{"formula": "wurtzite aluminum nitride", "sg": "P63mc, no. 186", "case": "cadmium dopant on an aluminum site (CdAl), charge 0, spin 1/2, about C3v symmetry, nucleus: N with 3 Al at 1.83 to 1.87 Å and 1 Cd at 2.12 Å, 3.49 Å from the atom with the most spin, mean of 3 alike", "xc": "r2SCAN on HSE06 geometries", "e²Qq/h (¹⁴N) [MHz]": 1.20, "integrated spin magnetization in the atom's Voronoi volume [electrons]": 0.063}
{"formula": "rupture of the Ge–H bond in GeH2(GeH3)-H (a cluster representing germanium) on reaction with NH2O⁻ in aqueous medium", "case": "3 added explicit waters, c(etchant) = 1 mol/L, along the associative path", "xc": "ωB97M-V/C-PCM//B3LYP-D4", "remark": "this method missed its lab check; no saddle was found, so a constrained structure stands in for it", "Gibbs energy of the Ge–H cleavage transition state (TS2) at 25 °C measured from the reactants at infinite separation [kJ/mol]": 108.3}
{"formula": "4H-silicon carbide", "sg": "P63mc, no. 186", "case": "pair made of a germanium dopant on a silicon site and a boron dopant on a carbon site (GeSi–BC), 4H polytype, charge +1, spin 1, on the hexagonal site of Si and the quasi-cubic site of C, about C1 symmetry, nucleus: Si with 3 C at 1.87 to 1.89 Å and 1 B at 1.99 Å, 1.99 Å from the atom with the most spin", "xc": "DD-PBE0 on HSE06 geometries", "remark": "the ground state is unsure", "integrated spin magnetization in the atom's Voronoi volume [electrons]": 0.079}
{"formula": "HfZrO4", "sg": "Pc", "case": "Al on Zr's site next to La on Hf's site, polar orthorhombic phase, Hf and Zr in alternate (001) planes, charge -2, atom: Al with 5 O at 1.81 to 2.01 Å, part of the defect", "xc": "r2SCAN ΔSCF", "remark": "such values missed their lab check, which had only other elements", "Al 2p core-level shift with respect to Al_Hf in the -1 charge state [eV]": -0.24, "initial-state component of the Al 2p XPS chemical shift, referenced to aluminum substituting for hafnium in the -1 charge state [eV]": -0.26, "final-state contribution to the Al 2p core-level shift relative to Al on the Hf site in charge state -1 [eV]": 0.02}
{"formula": "a Si dangling bond (backed by two O and one Si) near the interface of SiO2 on Si(110)", "case": "1.4 Å into the amorphous SiO2 from interface 1, total charge 0, reaction: Si-Cl + H2O → Si-OH + HCl", "xc": "r2SCAN", "remark": "one path at one site in one model; not checked against measurements", "ΔE = E_final − E_initial [eV]": -0.04}
{"formula": "zinc-blende CdTe", "sg": "F-43m", "case": "Li on Cd's site", "xc": "r2SCAN+rVV10", "lithium Bader net charge at a total defect charge of -1 [e]": 0.87}
{"formula": "β-Ga2O3", "sg": "C2/m", "case": "Sn on Ga's site next to Zn on Ga's site, charge +1, spin 1/2, on the Ga site with 4 O at a mean 1.84 Å and the Ga site with 6 O at a mean 2.00 Å, about Cs symmetry, nucleus: Zn with 4 O at 1.87 to 2.02 Å, part of the defect, 2.02 Å from the atom with the most spin", "xc": "HSE06", "remark": "the isotropic part lacks core polarization", "⁶⁷Zn principal hyperfine coupling constant (smallest in magnitude) [MHz]": -14.3, "intermediate-magnitude principal value of the ⁶⁷Zn hyperfine tensor [MHz]": -22.8, "zinc-67 hyperfine interaction along the principal axis of strongest coupling [MHz]": -24.8}
{"formula": "the gas-phase ligand exchange MoO2Cl2 + SiF4 → MoO2ClF + SiClF3", "xc": "r2SCAN-D4//ωB97X-D3(BJ)", "remark": "not checked against measurements", "H(TS) − H(separated reactants) at 298 K on the singlet (S = 0) surface [kJ/mol]": 98.7}
{"formula": "the aqueous cleavage of the Si-Ge bond of SiH2(GeH3)-GeH3 (a cluster model of SiGe) by water", "case": "no further explicit waters, etchant at 1 mol/L, direct path with no adduct", "xc": "PBE0-D3(BJ)/SMD//B3LYP-D4", "remark": "this method missed its lab check; the change with temperature is unreliable; ωB97M-V's barriers for Ge and SiGe are far above those from measured etch rates", "common logarithm of the transition-state theory (TST) rate per bond per second in pure water at 80 °C": -12.1, "common logarithm of the transition-state theory (TST) rate per bond per second in pure water at 160 °C": -8.2}
{"formula": "SiO2 (amorphous, 4.1 surface F per nm²)", "case": "surface O atom (bonded to Si, and to O of the adsorbate; 2.0 Å below the adsorbate-free surface's top heavy atom) beside adsorbed atomic O, adsorbed at a surface density of 0.69 × 10¹⁴ per cm²", "xc": "r2SCAN on r2SCAN+rVV10 geometries", "remark": "one small patch, and a learned potential made the glass; the surface is metastable, as it has a lower form; a bond of the surface opens", "Q_Bader of O (ground state) [e]": -0.82}
{"formula": "gaseous MoF5", "case": "name: molybdenum pentafluoride", "xc": "binary-encounter-Bethe (BEB) theory on G0W0 levels//ωB97X-D3(BJ)", "remark": "not checked against measurements", "total electron-impact ionization cross section at 100 eV [Å²]": 9.87, "total electron-impact ionization cross section at 200 eV [Å²]": 9.18, "total electron-impact ionization cross section at 500 eV [Å²]": 6.13, "total electron-impact ionization cross section at 1000 eV [Å²]": 3.92}
{"formula": "the reaction HfHCp(NH)Cl* → HfHCp(NH)* + Cl* on Hf/N-terminated HfN(100)", "xc": "harmonic transition-state theory on RPBE//rev-vdW-DF2", "log10(k1/s⁻¹), forward step, T = 200 °C": 8.6, "log10(k1/s⁻¹), forward step, T = 300 °C": 9.3, "log10(k1/s⁻¹), forward step, T = 400 °C": 9.8, "log10 of the reverse rate coefficient in s⁻¹ per surface site at 300 °C, for unit coverages of the reacting species": 7.3}
{"formula": "β-silicon nitride", "case": "pair made of silicon on the nitrogen site and a magnesium dopant on a silicon site (SiN–MgSi), q = -2, S = 1/2, 3-fold coordinated N site with a mean Si–N distance of 1.74 Å, approximate Cs symmetry", "xc": "DD-PBE0 on HSE06 geometries", "combined contribution of all magnesium atoms to the net spin magnetisation [electrons]": 0.11, "combined contribution of all nitrogen atoms to the net spin magnetisation [electrons]": 0.28, "combined contribution of all silicon atoms to the net spin magnetisation [electrons]": 0.61}
{"formula": "Ge dangling bond (backed by two Si and one Ge) with N in place of the Ge near the interface of SiO2 on relaxed Si0.5Ge0.5(001)", "case": "within Si0.5Ge0.5, 0.5 Å from interface no. 2", "xc": "HISS", "remark": "one site in one model; one charge is only metastable; the same calculation in HSE06 missed its lab check", "defect transition level (-1/-2) above EV of Si0.5Ge0.5 [eV]": 1.26}
{"formula": "reaction Ru(PhEt)(chd)* → Ru(cyclo[C(CHCH3)CHCHCHCHCH])(chd)* + H* on Ru(0001)", "case": "PhEt: ethylbenzene, chd: 1,3-cyclohexadiene", "xc": "harmonic transition-state theory on r2SCAN+rVV10//rev-vdW-DF2", "remark": "the same calculation in rev-vdW-DF2 missed its lab check on barriers; an adsorbate's ring lies on the surface, and has nearly left its metal", "log10 of the reverse rate coefficient in s⁻¹ per surface site at 300 °C, for unit coverages of the reacting species": -14.8}
{"formula": "pristine (001) facet of m-HfO2", "case": "surface Hf atom (bonded to 5 O, and to C of the adsorbate; 0.8 Å below the adsorbate-free surface's top heavy atom) beside intact adsorbed AlMe3, adsorbed at a surface density of 0.95 × 10¹⁴ per cm²", "xc": "r2SCAN ΔSCF on r2SCAN+rVV10 geometries", "remark": "its lab check passed, but had no case like this; the surface is metastable, as it has a lower form; at best metastable, as a reacted form is lower; less sure for a transition metal in a compound", "Hf 4f7/2 core-level shift with respect to the substrate line [eV]": 0.11, "Hf 4f7/2 initial-state shift vs. the substrate line [eV]": 0.06, "Hf 4f7/2 XPS shift due to final-state effects, measured from the substrate's own peak [eV]": 0.05}